| formula | system | method | remark | energy of reaction (final minus initial state) [eV] |
|---|---|---|---|---|
| Ge dangling bond with mixed back-bonding (two O, one Ge) near GeO$_{2}$-covered Ge(001), model 2 | 1.1 Å into the amorphous GeO2 from interface 1, total charge 0, reaction: Ge-H + H2O → Ge-OH + H2 | hybrid DFT (HSE06) | one path at one site in one model; an end point may not be fully relaxed; the path dips below its end; not checked against measurements | 0.40 |
| near-interface oxygen vacancy in a-Al$_{2}$O$_{3}$/a-SiO$_{2}$ | 6.1 Å into the amorphous SiO2 from interface 1, total charge 0, reaction: among the atoms of Si-Si + HF, a step that breaks F-H and forms Si-H and Si-F | r2SCAN+rVV10 | one path at one site in one model; may include a change elsewhere in the stack; the reactants have a lower arrangement; not checked against measurements | -4.16 |
| regular arsenic-arsenic bond near the interface of Al$_{2}$O$_{3}$ with the arsenic-terminated (001) face of GaAs | 1.5 Å into the GaAs from interface 2, the lower As-terminated (001) face of GaAs against Al2O3, total charge +1, reaction: among the atoms of As-H-As, a step that breaks As-H, As-As and O-Al and forms As-As, As-Al and O-H | DFT (r2SCAN) | one path at one site in one model; an end point may not be fully relaxed; the products have a lower arrangement; not checked against measurements | 1.99 |
| SiO$_{2}$ on Si(001) | Si dangling bond (backed by three Si, a centre of the Pb family) near the interface, 0.9 Å into the Si from interface 1, total charge 0, reaction: Si-F + H2O → Si-OH + HF | r2SCAN+rVV10 | one path at one site in one model; the reactants have a lower arrangement; the products have a lower arrangement; not checked against measurements | 0.08 |